Calculated properties

Formula & Space group & Case & Method & Remark & Result \\
\hline
trigonal Ca1 F6 Sn1 & #149 & - & QSGW & - & calculated bandgap 12.05 eV \\
triclinic Br5 Ca2 Cl1 Li2 & #1 & - & DFT-r2SCAN & - & average volume per atom 27.3 Å3/atom \\
cubic Ba1 Bi1 Na1 O6 W1 & #216 & - & DFT-HSE06 & - & calculated bandgap 2.86 eV \\
CsAgMgTe2 & I-4m2 & +3% uniaxial strain along [100] & v2-sregTM & - & calculated lowest direct bandgap 1.829 eV \\
monoclinic Br3 Cl1 Ge2 Sc4 & #8 & - & HSE06+D3(BJ) & doubtful: it includes the strain energy of another functional's geometry & ΔE$_f$ -1.66 eV atom⁻¹ \\
trigonal Ca3 S2 Se1 & #164 & -3.6% biaxial strain in the (10-10) plane, other dimensions held & r2SCANh & - & calculated bandgap 2.94 eV \\
tetragonal Al1 Ga2 In1 Sb4 & #111 & +2% biaxial strain in the (001) plane & DFT-HSE06 & without LO-TO splitting & highest optical phonon frequency at Γ 302 1/cm \\
tetragonal Hf1 O4 Sn1 & #113 & - & DFT-PBEsol & without LO-TO splitting & highest optical phonon frequency at Γ 762 1/cm \\
tetragonal C1 In2 S1 & #122 & - & PET-OMat-S+D3(BJ) (machine-learned potential) & without LO-TO splitting & highest optical phonon frequency at Γ 609 1/cm \\
FeB-type titanium monosilicide & - & +3.38% shear strain between [100] and [010] & DFT-PBEsol & - & lowest ω$_{opt}$(Γ) (< 0 if imaginary) 170.2 1/cm \\
Ga3NPSb & P3m1 & +2.25% shear strain between [0001] and [11-20] & DFT-PBEsol & - & calculated bandgap 0.00 eV \\
tetragonal I4 Mg1 Na2 & #139 & - & DFT-r2SCAN & doubtful: two programs disagree under PBEsol & directionally averaged hole effective mass (harmonic mean) 1.016 m_e \\
tetragonal Cu1 K1 O1 & #139 & +1.5% biaxial strain in the (001) plane & SevenNet-l3i5 (machine-learned potential) & - & lowest ω$_{opt}$(Γ) (< 0 if imaginary) 57.93 1/cm \\
tetragonal Cs1 Rb1 Te1 Zn1 & #119 & - & DFT (LDA) & - & calculated bandgap 1.70 eV \\
rhombohedral C4 Mo1 Ti3 & #166 & - & GFN1-xTB (tight binding) & - & bulk modulus B 230 GPa \\
orthorhombic Ni2 W1 & #63 & - & DFT-r2SCAN & without LO-TO splitting & highest optical phonon frequency at Γ 275 1/cm \\